Calculated properties

Compound; Space group; System; Theory; Remark; Result
gas-phase dissociation nBuNH2 → nPr + CH2NH2; -; parent molecule: butylamine; B2GP-PLYP-D3(BJ)//ωB97X-D3(BJ); not checked against measurements; bond dissociation energy at 0 K 3.32 eV
InAs (indium arsenide); F-43m; (111) lamella of four hexagonal-stacked layers, both faces together; LDA on r2SCAN geometries; -; step in an electron's potential energy across the fault (going towards the cation face) 0.026 eV